## Zr<sub>2</sub>AlN MAX phase
DFT-r2SCAN results
electronic density of states near the Fermi level (within about 0.2 eV): 0.375 states/eV per atom